{"compound": "tetragonal TbBi₂O₄I", "space_group": "P4/mmm, No. 123", "method": "r²SCAN", "VB1–VB2 splitting [eV]": 0.19}
{"compound": "TlZrS2F", "space_group": "P21/m", "method": "r²SCAN", "VB1–VB2 splitting [eV]": 0.46}
{"compound": "CsAuPSe2S", "space_group": "C2/m", "method": "r2SCAN+rVV10", "VB1–VB2 splitting [eV]": 0.18}
{"compound": "monoclinic C₅H₁₃NO₇", "space_group": "P2₁, No. 4", "method": "r2SCAN+rVV10", "VB1–VB2 splitting [eV]": 0.00}
{"compound": "CsGaH4", "space_group": "Pnma", "method": "r²SCAN", "VB1–VB2 splitting [eV]": 0.00}
{"compound": "CaAgRhF6", "space_group": "P42nm", "method": "r²SCAN", "VB1–VB2 splitting [eV]": 0.04}
{"compound": "monoclinic C₆H₅NO₄S", "space_group": "P2₁/c, No. 14", "method": "r2SCAN+rVV10", "VB1–VB2 splitting [eV]": 0.00}
{"compound": "Rb2Mg(CO3)2", "space_group": "R-3m", "method": "r²SCAN", "VB1–VB2 splitting [eV]": 0.23}